When tetragonal CaY2Zn (space group P4mm) is calculated with DFT (r2SCAN), the density of states at the Fermi energy is 0.80 per eV per atom.